Simulation summary

NaBiTi2O6 [No. 146], +2.4% biaxial strain parallel to (0001), zero out-of-plane strain by DFT-PBEsol → hole mass (harmonic mean over directions) 6.269 m_e, energy relative to the unstrained cell 13.57 meV/atom, mean in-plane stress, positive in tension 7.657 GPa
W3Mo4 [No. 42], +0.8% uniaxial strain parallel to [001] by PBEsol+DMFT → largest lasting moment of a d shell in the paramagnet 0.100 μB, largest instantaneous moment of a d shell 1.752 μB, mass enhancement of the quasiparticles 1.066
SnSeTe [No. 12], (100) biaxial strain, ε = -1% by DFT-PBEsol → longest distance from Te to its first shell of neighbours 3.267 Å, strain normal to the (100) plane 1.925 %
Ti2Nb2RuAl7 [No. 44] by DFT-r2SCAN → volume 15.6 Å³/atom
CrRhPd6 [No. 123], (110) biaxial strain, ε = -3% by DFT-PBEsol (remark: doubtful) → volume 13.9 Å³/atom
Ge2SiN4 [No. 122], -1% uniaxial strain parallel to [001] by evGW0@PBEsol → onset of strong absorption (10 per μm) 6.074 eV, reflectance at 589 nm 12.86 %, refractive index at 589 nm 2.118, extinction coefficient at 589 nm 0.000, refractive index at 193 nm 2.582, extinction coefficient at 193 nm 0.202
Sr2Sc2Se5 [No. 46] by DFT-PBEsol → volume 28.3 Å³/atom
MgGeBi2 [No. 123] by DFT-r2SCAN → volume 25.9 Å³/atom
Na2US3 [No. 12] by mBEEF (remark: doubtful: the cell isn't fully relaxed) → magnetic moment 0.33 μB/atom
MnFe2CoNi [Fmm2], -1% uniaxial strain along [010] by HSE12s → density of states within about 0.2 eV of the Fermi level 0.297 states/eV per atom, spin polarisation near the Fermi level -29.77 %, largest spin moment on one atom 3.741 μB
Al4N2AsSb [No. 25], +2% biaxial strain parallel to (100), zero out-of-plane strain by DFT-PBEsol (remark: doubtful: the k-mesh, or the interpolation on it, may be too coarse) → energy relative to the unstrained cell 9.233 meV/atom, mean in-plane stress, positive in tension 3.846 GPa
BaPdAgGa [R3m] by DFT (LDA) → density of states within about 0.2 eV of the Fermi level 0.577 states/eV per atom, mean Fermi velocity 5.290 10⁵ m/s